Calculated properties

SevenNet-l3i5 (machine-learned potential) run on sodium chromium selenide (NaCrSe₂) [R-3m] finished: formation energy = -0.83 eV per atom
PBE run on WTeMo2O12 [Cm] (remark: doubtful: it includes the strain energy of another functional's geometry) finished: formation energy = -1.53 eV per atom
PET-MAD-S 1.6 (machine-learned potential) run on indium gallium phosphide (InGaP₂) [Cm] finished: volume = 22.9 Å³ per atom
PET-MAD-S 1.6 (machine-learned potential) run on half-Heusler LuPtBi [F-43m], neutral Bi-on-Pt antisite, 24-atom cell, from the pure elements finished: formation energy = 4.97 eV